DFT results

r²SCAN predicts that a carbon-for-yttrium substitution (CY) in orthorhombic yttrium fluoride has a C–F nearest-neighbour bond length for charge +1 of 1.29 Å, a Δr(C) from the lattice site, q = +1 of 1.03 Å, a C–F nearest-neighbour bond length for charge -1 of 1.26 Å, a Δr(C) from the lattice site, q = -1 of 1.36 Å, a C–F nearest-neighbour bond length for charge -2 of 1.31 Å and a Δr(C) from the lattice site, q = -2 of 1.82 Å.